DFT results

Compound & Theory & Shortest Ir-Ir bond length at the adsorbate/surface interface [Å] & Minimum adsorbate–surface H–Ir distance [Å] & d$_{max}$(Ir-C) within the adsorbate [Å] & Length of the C–O bond in the adsorbed state [Å] & Length of the Ir–H bond in the adsorbed state [Å] \\
\hline
IrH(CO)$_{2}$(ads) on Ir(111) & rev-vdW-DF2 & 2.66 & 1.69 & 1.88 & 1.15 & 1.89 \\